{"formula": "Ga-substituted polar orthorhombic ZrO2 with Ga on 6.25% of cation sites and 1.56% of the O sites vacant to compensate it", "case": "(111) film with ε_xx = ε_yy = 0% in the film plane, one Zr30Ga2O63 SQS supercell, homogeneous reversal via space group Pbcm, O atoms traversing the cation planes", "xc": "r2SCAN+rVV10", "volume per cation site (at the transition state) [Å³]": 33.10, "theoretical band gap (at the transition state) [eV]": 3.84}